{"compound": "Sc8InS4", "space_group": "I4/m, tetragonal", "system": "neutral S vacancy (V_S), 26-atom host supercell", "method": "DFT (r2SCAN)", "density of states N(E) averaged over approximately E_F ± 0.4 eV [states/eV per atom]": 0.714}
{"compound": "ZrW2O8", "space_group": "Pmn2_1, orthorhombic", "system": "Hf substituting for Zr (Hf_Zr), 1 out of 4", "method": "BLYP", "remark": "doubtful: it includes the strain energy of another functional's geometry", "substitution energy E_sub [eV]": -0.29}